Computed values

## Ag2LiBrCl2 (#36)
r²SCAN results
bandgap (r2SCAN, SOC not included): 2.38 eV